| Crystal | Case | Theory | Remark | Result |
|---|---|---|---|---|
| amorphous Si2N2O with 1.7 NH2, 3.4 OH and 3.4 NH per nm² | reaction O-H* + PH3 → O-PH2* + H2, 1.18 nm² cell | r2SCAN+rVV10 | one patch of a glass that a learned potential made; the slab has a lower form | H-H distance at the transition state (a bond that the reaction forms) 1.36 Å; P-O distance at the transition state (a bond that the reaction forms) 1.85 Å; O-H distance at the transition state (a bond that the reaction breaks) 1.04 Å; P-H distance at the transition state (a bond that the reaction breaks) 1.84 Å; lower bound on the transition state's imaginary frequency 712 cm-1 |
| otherwise unpassivated GaN(11-20) surface | reaction H* + H* → H2(g) (recombinative desorption) at two bonded surface atoms (Ga-H and N-H), 1.14 nm² cell | r2SCAN+rVV10 | - | H-H distance at the transition state (a bond that the reaction forms) 1.00 Å; Ga-H distance at the transition state (a bond that the reaction breaks) 1.81 Å; N-H distance at the transition state (a bond that the reaction breaks) 1.43 Å; lower bound on the transition state's imaginary frequency 1421 cm-1 |
| H-covered Si(001)-(2×1) with one Ga atom as the other half of the first atom's dimer | reaction H* + H* → H2(g) (recombinative desorption) at neighbouring atoms of two dimers in one row (Si-H and Si-H), no H on Ga, 2.36 nm² cell | r2SCAN+rVV10 | - | H-H distance at the transition state (a bond that the reaction forms) 0.80 Å; Si-H distance at the transition state (a bond that the reaction breaks, shorter of two) 2.30 Å; Si-H distance at the transition state (a bond that the reaction breaks, longer of two) 2.34 Å; lower bound on the transition state's imaginary frequency 244 cm-1 |
| otherwise clean Si0.75Ge0.25(001)-2×1, strained to the lattice of Si (−1.0%) | reaction H* + H* → H2(g) (recombinative desorption) at neighbouring atoms of two dimers in one row (Si-H and Si-H), 2.36 nm² cell | r2SCAN+rVV10 | one random arrangement of the alloy | H-H distance at the transition state (a bond that the reaction forms) 0.89 Å; Si-H distance at the transition state (a bond that the reaction breaks, shorter of two) 1.92 Å; Si-H distance at the transition state (a bond that the reaction breaks, longer of two) 2.02 Å; lower bound on the transition state's imaginary frequency 300 cm-1 |
| Si(110) slab with one H adsorbed on each Si atom of the top layer | reaction Si-H* + PH2(tBu) → Si-PH(tBu)* + H2 (PH2(tBu) = (tert-butyl)phosphine), 1.25 nm² cell | r2SCAN+rVV10 | - | H-H distance at the transition state (a bond that the reaction forms) 1.14 Å; P-Si distance at the transition state (a bond that the reaction forms) 2.38 Å; Si-H distance at the transition state (a bond that the reaction breaks) 1.80 Å; P-H distance at the transition state (a bond that the reaction breaks) 1.57 Å; lower bound on the transition state's imaginary frequency 1235 cm-1 |
| otherwise unpassivated GaN(10-10) surface | reaction H* + H* → H2(g) (recombinative desorption) at two bonded surface atoms (Al-H and N-H), 1.32 nm² cell | r2SCAN+rVV10 | - | H-H distance at the transition state (a bond that the reaction forms) 0.94 Å; Al-H distance at the transition state (a bond that the reaction breaks) 1.82 Å; N-H distance at the transition state (a bond that the reaction breaks) 1.56 Å; lower bound on the transition state's imaginary frequency 969 cm-1 |
| otherwise uncovered silicon (001) surface with 2×1 periodicity | reaction H* + H* → H2(g) (recombinative desorption) at neighbouring atoms of two dimers in one row (Si-H and Ge-H), 2.36 nm² cell | r2SCAN+rVV10 | the reference surface relaxed to a lower form | H-H distance at the transition state (a bond that the reaction forms) 0.86 Å; Si-H distance at the transition state (a bond that the reaction breaks) 2.03 Å; Ge-H distance at the transition state (a bond that the reaction breaks) 2.10 Å; lower bound on the transition state's imaginary frequency 133 cm-1 |
| β-Si3N4(0001) surface with 6.0 NH2/nm² and 6.0 NH/nm² | reaction N-H* + SiH(NMe2)3 → N-Si(NMe2)3* + H2 (first ligand exchange), 1.50 nm² cell | r2SCAN+rVV10 | - | H-H distance at the transition state (a bond that the reaction forms) 1.06 Å; Si-N distance at the transition state (a bond that the reaction forms) 1.88 Å; N-H distance at the transition state (a bond that the reaction breaks) 1.26 Å; Si-H distance at the transition state (a bond that the reaction breaks) 1.81 Å; lower bound on the transition state's imaginary frequency 1153 cm-1 |
| H-precovered 4H-SiC(000-1) surface with bilayer steps, bare only where the reaction needs open sites | reaction SiH3* + H* → SiH2* + H2(g) (elimination from an adsorbed fragment; the group's H leaves with the other site's H) at an atom of a step's edge and the lower terrace's nearest (Si-SiH3 and C-H), 2.62 nm² cell | r2SCAN+rVV10 | - | H-H distance at the transition state (a bond that the reaction forms) 0.95 Å; Si-H distance at the transition state (a bond that the reaction breaks) 1.74 Å; C-H distance at the transition state (a bond that the reaction breaks) 1.60 Å; lower bound on the transition state's imaginary frequency 1327 cm-1 |
| Ge(001)-(2×1)-H surface with the in-plane lattice strained +1.5% from its unstrained value | reaction H* + H* → H2(g) (recombinative desorption) at neighbouring atoms of two dimers in one row (Ge-H and Ge-H), 2.64 nm² cell | r2SCAN+rVV10 | - | H-H distance at the transition state (a bond that the reaction forms) 0.95 Å; Ge-H distance at the transition state (a bond that the reaction breaks, shorter of two) 1.93 Å; Ge-H distance at the transition state (a bond that the reaction breaks, longer of two) 1.93 Å; lower bound on the transition state's imaginary frequency 268 cm-1 |
| otherwise clean Si(001)-2×1 with one As atom in the nearest like top site not bonded to the site | reaction H* + H* → H2(g) (recombinative desorption) at neighbouring atoms of two dimers in one row (Si-H and Si-H), 2.36 nm² cell | r2SCAN+rVV10 | a bare dimer is flat rather than buckled in some state | H-H distance at the transition state (a bond that the reaction forms) 0.82 Å; Si-H distance at the transition state (a bond that the reaction breaks, shorter of two) 2.19 Å; Si-H distance at the transition state (a bond that the reaction breaks, longer of two) 2.20 Å; lower bound on the transition state's imaginary frequency 355 cm-1 |
| H-covered Ge(001)-(2×1) with one Sb atom as the other half of the first atom's dimer | reaction H* + H* → H2(g) (recombinative desorption) at neighbouring atoms of two dimers in one row (Ge-H and Ge-H), no H on Sb, 2.56 nm² cell | r2SCAN+rVV10 | - | H-H distance at the transition state (a bond that the reaction forms) 0.91 Å; Ge-H distance at the transition state (a bond that the reaction breaks, shorter of two) 1.98 Å; Ge-H distance at the transition state (a bond that the reaction breaks, longer of two) 1.99 Å; lower bound on the transition state's imaginary frequency 80 cm-1 |
| α-cristobalite SiO2(101) slab with 4.9 single Si–OH groups per square nanometer of surface | reaction O-Zr(C5H5)(NMe2)2* + H → O-Zr(C5H5)(NMe2)(NMeCH2)* + H2 (hydrogen abstraction by a radical; following O-H* + ZrCp(NMe2)3 → O-Zr(C5H5)(NMe2)2* + HNMe2; the grafted Zr is bonded to one O of the surface), 1.63 nm² cell | r2SCAN+rVV10 | - | H-H distance at the transition state (a bond that the reaction forms) 1.21 Å; C-H distance at the transition state (a bond that the reaction breaks) 1.19 Å; lower bound on the transition state's imaginary frequency 474 cm-1 |
| hydroxylated α-Al2O3(0001), with 15.3 bridging OH per nm² | reaction O-H* + O-SiH3* → (O)2SiH2* + H2 (later ligand exchange; following O-H* + SiH3(NiPr2) → O-SiH3* + HNiPr2; the grafted Si is bonded to one O of the surface), 1.37 nm² cell | r2SCAN+rVV10 | - | H-H distance at the transition state (a bond that the reaction forms) 1.05 Å; Si-O distance at the transition state (a bond that the reaction forms) 1.88 Å; O-H distance at the transition state (a bond that the reaction breaks) 1.21 Å; Si-H distance at the transition state (a bond that the reaction breaks) 1.73 Å; lower bound on the transition state's imaginary frequency 1268 cm-1 |
| H/Si(001)-(2×1) with one subsurface P atom under the active site | reaction H* + H* → H2(g) (recombinative desorption) at the two atoms of one dimer (Si-H and Si-H), 2.36 nm² cell | r2SCAN+rVV10 | - | H-H distance at the transition state (a bond that the reaction forms) 1.04 Å; Si-H distance at the transition state (a bond that the reaction breaks, shorter of two) 1.78 Å; Si-H distance at the transition state (a bond that the reaction breaks, longer of two) 1.81 Å; lower bound on the transition state's imaginary frequency 1345 cm-1 |